## Ga2AlAs3 (Imm2)
GGA-PBEsol results
unit-cell edge length a: 4.023 Å
lattice parameter b: 12.07 Å
c-axis length: 5.686 Å
density ρ: 4.706 g cm⁻³
mean NN distance: 2.460 Å

## Sr2ZrNbO6 (P4/mmm)
GGA-PBEsol results
unit-cell edge length a: 4.076 Å
c-axis length: 8.156 Å
density ρ: 5.580 g cm⁻³
mean NN distance: 2.191 Å

## Al1 Ba4 Sn3 (#25), +1.2% biaxial strain in the (001) plane
GGA-PBE results
unit-cell edge length a: 4.751 Å
lattice parameter b: 5.353 Å
c-axis length: 12.71 Å
density ρ: 4.792 g cm⁻³
mean NN distance: 3.315 Å
shortest bond length from Sn to its first coordination sphere: 2.900 Å

## I4 S1 Sb4 Se3 (#6), +1% uniaxial strain along [100]
PBE+D3(BJ) results
unit-cell edge length a: 8.673 Å
lattice parameter b: 4.092 Å
c-axis length: 10.29 Å
density ρ: 5.747 g cm⁻³
mean NN distance: 2.790 Å
shortest bond length from Se to its first coordination sphere: 2.640 Å

## Co1 Rh1 Ru1 (#156)
GGA-PBEsol results
unit-cell edge length a: 2.623 Å
c-axis length: 6.304 Å
density ρ: 11.62 g cm⁻³
mean NN distance: 2.537 Å

## Al1 N6 Sc5 (#12), +0.75% uniaxial strain along [100]
r²SCAN results
unit-cell edge length a: 16.41 Å
lattice parameter b: 3.137 Å
c-axis length: 5.447 Å
density ρ: 4.218 g cm⁻³
mean NN distance: 2.195 Å
shortest bond length from Sc to its first coordination sphere: 2.208 Å

## Al3 Ni4 Sn1 (#229)
GGA-PBEsol results
unit-cell edge length a: 5.870 Å
density ρ: 7.133 g cm⁻³
mean NN distance: 2.542 Å

## Co1 Mn1 Ni3 Pt3 (#115), -2.25% biaxial strain in the (001) plane
LDA results
unit-cell edge length a: 3.539 Å
c-axis length: 7.547 Å
density ρ: 15.37 g cm⁻³
mean NN distance: 2.503 Å
shortest bond length from Co to its first coordination sphere: 2.503 Å
maximum distance from Co to its first-shell neighbors: 2.646 Å

## In3 Pd8 Sn1 (#187), at 4 GPa
r²SCAN results
unit-cell edge length a: 4.504 Å
c-axis length: 11.16 Å
density ρ: 11.14 g cm⁻³
mean NN distance: 2.663 Å
shortest bond length from Sn to its first coordination sphere: 2.600 Å
maximum distance from Sn to its first-shell neighbors: 2.950 Å

## ordered Ge$_{0.75}$Si$_{0.25}$ (#8), +3% biaxial strain in the (001) plane
GGA-PBEsol results
unit-cell edge length a: 13.56 Å
lattice parameter b: 4.100 Å
c-axis length: 11.06 Å
density ρ: 4.421 g cm⁻³
mean NN distance: 2.441 Å
shortest bond length from Ge to its first coordination sphere: 2.422 Å

## YScN2 (P3m1)
GGA-PBE results
unit-cell edge length a: 3.335 Å
c-axis length: 16.32 Å
density ρ: 5.131 g cm⁻³
mean NN distance: 2.343 Å
shortest bond length from N to its first coordination sphere: 2.310 Å
maximum distance from N to its first-shell neighbors: 2.406 Å

## Ir1 Pt1 (#12), at 6 GPa
GGA-PBE results
unit-cell edge length a: 9.105 Å
lattice parameter b: 2.764 Å
c-axis length: 4.767 Å
density ρ: 21.77 g cm⁻³
mean NN distance: 2.694 Å
shortest bond length from Pt to its first coordination sphere: 2.712 Å